h-TiAl2 was studied in DFT-r2SCAN, where its mass density equals 3.59 g/cc, its energy above the lowest-energy combination of other phases equals -17 meV per atom, its cohesive energy equals 4.42 eV per atom and its Fermi-level density of states equals 0.36 per eV per atom. Measurements on TiAl2 (I41/amd) find a density of 3.512 g/cm³ (X-ray density).
Within DFT-r2SCAN, Ca3BiO6 (R-3, #148) is found to have a mass density of 4.66 g/cc, an energy above the lowest-energy combination of other phases of 86 meV per atom, a cohesive energy of 4.81 eV per atom and a Fermi-level density of states of 0.67 per eV per atom.
Y3Cu3Sb4 (I-43d, #220) was studied in DFT-r2SCAN, where its mass density equals 7.16 g/cc, its energy above the lowest-energy combination of other phases equals 8 meV per atom and its cohesive energy equals 4.25 eV per atom.
Within r2SCAN+rVV10, SrGa2Te4 (Cccm, #66) is found to have a mass density of 5.33 g/cc and a cohesive energy of 3.45 eV per atom.